First-principles data

ordered Sc₂Se₀.₅S₂.₅ (space group C2/m), vacancy on the sulfur sublattice (VS); a hydrogen-like model (on r2SCAN's band mass) (remark: a hydrogen-like estimate); depth of the deepest anion vacancy level from the nearest band edge (HSE06) 0.07 eV; depth of the defect donor level from the conduction band edge (HSE06 hybrid functional) 0.02 eV